Crystal & Case & Method & Remark & Bader charge of the reacting B atom at the transition state [e] & Bader charge of the reacting Cl atom at the transition state [e] \\
\hline
bare Ta(110) & reaction BCl3 → BCl2* + Cl* (dissociative adsorption), 1.23 nm² cell & r2SCAN+rVV10 & - & 0.79 & -0.62 \\
α-cristobalite SiO₂(101) with a single-silanol surface concentration of 4.9 × 10¹⁴ cm⁻² & reaction O-BCl2* + H2O2 → O-BCl(OOH)* + HCl (co-reactant's ligand exchange; following O-H* + BCl3 → O-BCl2* + HCl; the grafted B is bonded to one O of the surface), in-plane supercell area of 1.63 nm² & r2SCAN+rVV10 & charges from the smooth valence density & 2.24 & -0.62 \\